First-principles data

| Crystal | Space group | Functional | Result |
|---|---|---|---|
| Ag10SiGe | Imm2 | r2SCAN meta-GGA | N(E) within ~0.4 eV of EF 0.319 states/eV per atom; highest Γ-point phonon frequency of the simulation cell 177.8 1/cm; Ag5Si–Ag5Ge mixing energy (P-62m endmembers as reference) 0.601 meV per atom |
| AlNNb2 | R-3m, rhombohedral | DFT (PBEsol) | theoretical bandgap 0.00 eV |